Calculated properties

gaseous SnCl2(NEt2) (name: dichloro(diethylamido)tin) was studied in binary-encounter-Bethe (BEB) theory on Hartree-Fock orbitals with an ωB97M-V threshold (remark: not checked against measurements), where its total electron-impact ionization cross section at 10 eV equals 0.335 Å², its total electron-impact ionization cross section at 12 eV equals 1.02 Å², its total electron-impact ionization cross section at 15 eV equals 3.44 Å², its total electron-impact ionization cross section at 20 eV equals 8.48 Å², its total electron-impact ionization cross section at 30 eV equals 15.6 Å² and its total electron-impact ionization cross section at 50 eV equals 21.3 Å².

Within HSE06, Sc-doped m-Hf0.5Zr0.5O2 (P21/c), 12.5 cat% Sc, with 3.12% compensating O vacancies (fully relaxed Hf14Zr14Sc4O62 supercell, one special quasi-random structure) (remark: not checked against measurements) is found to have a tr(ε∞)/3 of 4.29.

Within RPBE on rescaled r2SCAN geometries, a freestanding (110) thin film (t = 0.25 nm) of copper (Fm-3m) (d = 2 ML, current parallel to [001], T = 300 K) (remark: not checked against measurements) is found to have a width-normalized ballistic conductance of 4.25 G₀/nm, a specific ballistic conductance Gb/A of 1.27 ×10¹⁵ S/m², an area-normalized ballistic conductance relative to bulk of 1.21 and a bulk-normalized conductivity (CRTA, same τ as bulk) of 1.18.

Within r2SCAN ΔSCF, the H_i–C_Ge center in germanium (at the measured lattice, charge -1, atom: Ge with 1 C at 2.05 Å and 3 Ge at 2.46 to 2.50 Å, 2.0 Å from the defect) (remark: such values missed their lab check; one k-point can split like atoms by about 0.3 eV) is found to have a Ge 2p XPS chemical shift relative to the defect-free host of 0.06 eV, a Ge 2p BE shift due to initial-state effects, relative to the perfect lattice of -0.02 eV and a final-state term of the Ge 2p CLS (referenced to the defect-free bulk) of 0.08 eV.